Simulation summary

With r²SCAN, we obtain for a neutral cadmium monovacancy (site 2 of 4) in Cd4SnS3Te2 [Cm] (30-atom simulation cell, with respect to the elemental phases) a formation energy E_f of 1.02 eV.
With SevenNet-l3i5 (machine-learned potential), we obtain for a neutral magnesium monovacancy (11-fold site) in Mg4Au2Sn [R-3m] (28-atom simulation cell, with respect to the elemental phases) a formation energy E_f of 0.64 eV.
With PET-MAD-S 1.6 (machine-learned potential), we obtain for a neutral palladium monovacancy (next to 3 Ag and 9 Pd) in Pd4Ag [R-3m] (Pd-rich environment, 35 atoms per supercell) a formation energy E_f of 1.50 eV.
With r²SCAN, we obtain for a neutral B vacancy (site 1 of 4) in InB4N4P [R3m] (40-atom cell, from the pure elements) a formation energy E_f of 1.61 eV.